First-principles data

Formula, Space group, Theory, Result
Sc2Co2Ga3, "C2/m, no. 12", r²SCAN, elastic constant (C11) 160 GPa; elastic constant (C12) 84.9 GPa; elastic constant (C13) 74.9 GPa; elastic constant (C22) 187 GPa; elastic constant (C23) 89.1 GPa; elastic constant (C33) 178 GPa
Sr6ZnIn5, "Cmmm, no. 65", r²SCAN, elastic constant (C44) 30.0 GPa; elastic constant (C55) 30.9 GPa; elastic constant (C66) 7.9 GPa
CaMo2O4, Fd-3m, r²SCAN+U, elastic constant (C11) 164 GPa; elastic constant (C12) 140 GPa; elastic constant (C44) 41.3 GPa
FeB2O4, "P-1, no. 2", r²SCAN+U, elastic constant (C44) 70.6 GPa; elastic constant (C55) 126 GPa; elastic constant (C66) 91.5 GPa; elastic constant (C14) -22.1 GPa; elastic constant (C15) 2.2 GPa; elastic constant (C16) -3.3 GPa
Er5S7, C2/m, r²SCAN, elastic constant (C44) 28.4 GPa; elastic constant (C55) 44.2 GPa; elastic constant (C66) 62.8 GPa; elastic constant (C15) -6.8 GPa; elastic constant (C25) -2.3 GPa; elastic constant (C35) 1.4 GPa
Sr3LaB24, "Cmmm, no. 65", r²SCAN, elastic constant (C11) 453 GPa; elastic constant (C12) 15.8 GPa; elastic constant (C13) 15.8 GPa; elastic constant (C22) 319 GPa; elastic constant (C23) 149 GPa; elastic constant (C33) 319 GPa
CoPdPt4, P4/mmm, r²SCAN, elastic constant (C11) 432 GPa; elastic constant (C12) 126 GPa; elastic constant (C13) 188 GPa; elastic constant (C33) 320 GPa; elastic constant (C44) 86.0 GPa; elastic constant (C66) 47.0 GPa
Ca2Mn2O5, "Pbam, no. 55", r²SCAN+U, elastic constant (C11) 175 GPa; elastic constant (C12) 97.3 GPa; elastic constant (C13) 78.3 GPa; elastic constant (C22) 156 GPa; elastic constant (C23) 69.8 GPa; elastic constant (C33) 305 GPa
SrLu2S4, "Pnma, no. 62", r²SCAN, elastic constant (C11) 111 GPa; elastic constant (C12) 36.1 GPa; elastic constant (C13) 42.9 GPa; elastic constant (C22) 139 GPa; elastic constant (C23) 45.9 GPa; elastic constant (C33) 132 GPa
BaPb2O2Te, "P2_1/m, no. 11", r²SCAN+rVV10, elastic constant (C44) 20.3 GPa; elastic constant (C55) 8.9 GPa; elastic constant (C66) 21.3 GPa; elastic constant (C15) 8.8 GPa; elastic constant (C25) -1.5 GPa; elastic constant (C35) -3.6 GPa
SrAuO2, C2/m, r²SCAN, elastic constant (C44) 20.8 GPa; elastic constant (C55) 45.0 GPa; elastic constant (C66) 27.2 GPa; elastic constant (C15) -0.7 GPa; elastic constant (C25) 0.8 GPa; elastic constant (C35) 0.2 GPa
ZrNi5B2, "Immm, no. 71", r²SCAN, elastic constant (C44) 78.3 GPa; elastic constant (C55) 186 GPa; elastic constant (C66) 139 GPa